{"formula": "amorphous SiO₂ surface with an OH density of 4.1 nm⁻²", "case": "reaction O-H* + Si(nBu)(OH)3 → O-Si(nBu)(OH)2* + H2O (Si(nBu)(OH)3 = butyltrihydroxysilane), supercell area 1.45 nm², p_gas = 10 Pa", "xc": "transition-state theory on rev-vdW-DF2//r2SCAN+rVV10", "remark": "not checked against measurements; one patch of a glass that a learned potential made; the slab has a lower form; with estimated vibrations", "Arrhenius activation energy for desorption of the gaseous product at 250 °C [eV]": 0.48, "lg(k_des/s⁻¹) for gaseous product desorption, T = 250 °C": 9.8}
{"formula": "amorphous HfO2 with 6.7 OH per nm²", "case": "reaction C2H3O2* + H2O → AcOH + OH* at a full inhibitor layer of acetic acid (bound by AcOH + OH* → C2H3O2* + H2O; 6.7 per nm²), 1.19 nm² cell, gas at 10 Pa", "xc": "transition-state theory on rev-vdW-DF2//r2SCAN+rVV10", "remark": "r2SCAN+rVV10 missed its lab check on layers' densities and losses; one patch of a glass that a learned potential made; with estimated vibrations", "Arrhenius activation energy for desorption of the gaseous product at 250 °C [eV]": 0.55, "lg(k_des/s⁻¹) for gaseous product desorption, T = 250 °C": 11.8}